With DFT (r2SCAN), we obtain for Mg_Si-Mg_Si in β-silicon nitride (P63/m) (charge state -2) (remark: such values missed their lab check) an initial-state N 1s binding-energy shift from the perfect crystal (one atom 3.2 Å from the defect's centre) of -2.44 eV, an initial-state Si 2p binding-energy shift from the perfect crystal (one atom 3.2 Å from the defect's centre) of -0.90 eV, an initial-state Si 2p binding-energy shift from the perfect crystal (mean over 2 atoms 3.3 Å from the defect's centre, the lower in value of 2 sorts there) of -1.38 eV, an initial-state Si 2p binding-energy shift from the perfect crystal (one atom 3.3 Å from the defect's centre, the higher in value of 2 sorts there) of -0.93 eV, an initial-state Si 2p binding-energy shift from the perfect crystal (one atom 3.7 Å from the defect's centre) of -1.44 eV and an initial-state Si 2p binding-energy shift from the perfect crystal (one atom 4.4 Å from the defect's centre) of -1.27 eV. With HISS, we obtain for an N vacancy near the Si3N4-on-Si(001) interface after H addition to the defect (within non-crystalline Si3N4, 2.1 Å from interface no. 1) (remark: one site in one model; shallow levels aren't counted; includes a wider rearrangement of the stack; the defect moves or rebonds away from this site) a stable charge across the gap of Si of 0.00 e.